crystal; space group; theory; remark; highest optical phonon frequency at Γ [cm^-1]
MgLa2HfO6; C2/m; PBEsol; without LO-TO splitting; 702
Cu2 S1 Se1 Sn1 Te2 Zn1; Cm; r2SCAN; without LO-TO splitting; 284